Simulation summary

Task: estimate the MACE-MPA-0 (machine-learned potential) result for Ca<sub>4</sub>Ni<sub>4</sub>Ga [C2/m, #12].
Answer: compression modulus 47 GPa